Computed values

compound, space group, case, measured, functional, remark, result
ordered CoW0.5Mo0.5O4, "P2, No. 3", -, -, PBE, -, unit cell dimension a 4.649 Å; unit cell dimension b 5.717 Å; unit-cell parameter c 4.954 Å; mass density 6.629 g/cc; mean nearest-neighbour distance 1.892 Å; conventional-cell β 90.56 degrees
tungsten disulfide, "P21/c, No. 14", "ε_[001] = -2%, uniaxial", "unstrained WS2 (tungstenite, P63/mmc): density 7.7325 g/cm³ (X-ray)", PBEsol, -, unit cell dimension a 6.065 Å; unit cell dimension b 5.990 Å; unit-cell parameter c 6.059 Å; mass density 8.308 g/cc; mean nearest-neighbour distance 2.348 Å; shortest S–neighbor distance in the first coordination shell 2.319 Å
CoMnO5Sr2, "P4/mmm, No. 123", "ε_[001] = +1.2%, uniaxial", -, PBE, -, unit cell dimension a 5.468 Å; unit-cell parameter c 3.827 Å; mass density 5.356 g/cc; mean nearest-neighbour distance 2.073 Å; shortest O–neighbor distance in the first coordination shell 1.878 Å; longest O bond length in the first coordination shell 1.988 Å
ordered Ba0.5Sr0.5MnO3, "P-6m2, No. 187", "ε_[1-100] = +1.2%, uniaxial", -, r²SCAN, not the ground state, unit cell dimension a 5.633 Å; unit-cell parameter c 4.857 Å; mass density 5.405 g/cc; mean nearest-neighbour distance 2.079 Å; shortest Mn–neighbor distance in the first coordination shell 1.900 Å; longest Mn bond length in the first coordination shell 1.904 Å
CoFe3Ni2, "C2/m, No. 12", (001) in-plane biaxial strain of +1%, -, PBE, -, unit cell dimension a 7.940 Å; unit cell dimension b 3.638 Å; unit-cell parameter c 9.977 Å; mass density 8.331 g/cc; mean nearest-neighbour distance 2.489 Å; shortest Ni–neighbor distance in the first coordination shell 2.489 Å
CuNa3O3, "P42/mnm, No. 136", (110) in-plane biaxial strain of +1.5%, -, PBEsol, -, unit cell dimension a 9.198 Å; unit-cell parameter c 4.502 Å; mass density 3.149 g/cc; mean nearest-neighbour distance 2.018 Å; shortest Cu–neighbor distance in the first coordination shell 1.827 Å; longest Cu bond length in the first coordination shell 1.883 Å
O4Re3, "R-3m, No. 166", -, -, PBEsol, -, unit cell dimension a 5.171 Å; unit-cell parameter c 18.73 Å; mass density 14.30 g/cc; mean nearest-neighbour distance 2.051 Å; shortest O–neighbor distance in the first coordination shell 1.982 Å; longest O bond length in the first coordination shell 2.161 Å
Hf2NbO8Ti, "P2, No. 3", "ε_[010] = +0.75%, uniaxial", -, PBEsol, -, unit cell dimension a 5.531 Å; unit cell dimension b 5.600 Å; unit-cell parameter c 5.734 Å; mass density 6.651 g/cc; mean nearest-neighbour distance 1.995 Å; shortest O–neighbor distance in the first coordination shell 1.965 Å
CuLiSb6Zr4, "I-42m, No. 121", -, -, PBEsol, -, unit cell dimension a 5.531 Å; unit-cell parameter c 17.07 Å; mass density 7.413 g/cc; mean nearest-neighbour distance 2.861 Å; shortest Li–neighbor distance in the first coordination shell 2.765 Å; longest Li bond length in the first coordination shell 3.052 Å
thallium hexafluorosilicate, "Fm-3m, No. 225", -, "a = 8.58 Å, density 5.72 g/cm³", r²SCAN, -, unit cell dimension a 8.442 Å; mass density 6.082 g/cc; mean nearest-neighbour distance 1.991 Å
HfO8Ti2W, "Imm2, No. 44", -, -, r²SCAN, -, unit cell dimension a 6.589 Å; unit cell dimension b 6.676 Å; unit-cell parameter c 6.123 Å; mass density 7.226 g/cc; mean nearest-neighbour distance 1.980 Å; shortest Ti–neighbor distance in the first coordination shell 1.964 Å
Au2CdGePt2, "P-6m2, No. 187", -, -, PBE, -, unit cell dimension a 4.625 Å; unit-cell parameter c 5.631 Å; mass density 15.43 g/cc; mean nearest-neighbour distance 2.717 Å; shortest Cd–neighbor distance in the first coordination shell 2.670 Å; longest Cd bond length in the first coordination shell 3.018 Å